First-principles data

compound & space group & system & theory & remark & result \\
\hline
RuPtGeSi & P21 & (001) surface, 14.7 Å film & GGA-PBE & - & mean distance to the nearest neighbour 2.505 Å; distance between the film's outermost nuclei 13.33 Å; shortest distance between two atoms 2.378 Å \\
iron & Fm$\bar{3}$m & (001)-oriented surface, 5.1 Å thick layer & GGA-PBEsol & doubtful & mean distance to the nearest neighbour 2.368 Å; distance between the film's outermost nuclei 3.295 Å; shortest distance between two atoms 2.368 Å \\
TiWAl$_4$ & Amm2 & (010)-oriented surface, 3.9 Å thick layer & GGA-PBE & - & mean distance to the nearest neighbour 2.667 Å; distance between the film's outermost nuclei 2.175 Å; shortest distance between two atoms 2.502 Å \\
AgGaSbCl & R3m & (11-20) surface, 4.4 Å film & GGA-PBE & - & mean distance to the nearest neighbour 2.464 Å; distance between the film's outermost nuclei 3.026 Å; shortest distance between two atoms 2.375 Å \\
body-centered cubic gold & - & (111)-oriented surface, 5.6 Å thick layer & GGA-PBEsol & - & mean distance to the nearest neighbour 2.645 Å; distance between the film's outermost nuclei 3.072 Å; shortest distance between two atoms 2.645 Å \\
Pd$_2$PtCo$_3$O$_6$ & - & (100) surface slab, thickness t ≈ 13 Å (ordered-cell indices), S substitution at the outermost O sites & LDA & - & mean distance to the nearest neighbour 1.903 Å; height between the outermost atoms 13.18 Å; distance from a replaced site to the nearest atom of the rest of the film 2.050 Å \\
NaCl-type tin selenide & - & (110)-oriented surface, 8.4 Å thick layer & GGA-PBEsol & - & mean distance to the nearest neighbour 2.765 Å; distance between the film's outermost nuclei 6.292 Å; shortest distance between two atoms 2.765 Å \\
FeTeSe & Pmn21 & (100) surface, 3.7 Å film & GGA-PBEsol & doubtful & mean distance to the nearest neighbour 2.289 Å; distance between the film's outermost nuclei 2.556 Å; shortest distance between two atoms 2.236 Å \\
potassium fluoride & Fm$\bar{3}$m & (110)-oriented surface, 5.6 Å thick layer & GGA-PBEsol & - & mean distance to the nearest neighbour 2.589 Å; distance between the film's outermost nuclei 3.593 Å; shortest distance between two atoms 2.582 Å \\
CoIrSi$_4$ & P4/mmm & (101)-oriented surface, 9.6 Å thick layer & GGA-PBE & - & mean distance to the nearest neighbour 2.329 Å; distance between the film's outermost nuclei 7.863 Å; shortest distance between two atoms 2.272 Å \\
CoCu & C2/m & (100)-oriented surface, 4.1 Å thick layer & GGA-PBE & - & mean distance to the nearest neighbour 2.429 Å; distance between the film's outermost nuclei 2.176 Å; shortest distance between two atoms 2.334 Å \\
manganese disulfide & P$\bar{1}$ & atomically thin sheet, 2 monolayers & r2SCAN+D3(BJ) & - & mean distance to the nearest neighbour 2.204 Å; height between the outermost atoms 9.113 Å; mean spacing of the layers 5.921 Å \\